Simulation summary

formula, space group, method, Voigt–Reuss–Hill shear modulus [GPa], aggregate Young's modulus Y (VRH) [GPa], second-order elastic constant C11 [GPa], second-order elastic constant C12 [GPa], second-order elastic constant C13 [GPa], second-order elastic constant C33 [GPa]
Ce1 Co2 Ge1 Sn1, No. 107, PET-OMat-S (machine-learned potential), 39.00, 102.9, 132.8, 60.99, 84.39, 133.8
In6N5P, P3m1, PET-OMat-S (machine-learned potential), 42.22, 111.4, 160.2, 76.63, 66.46, 183.4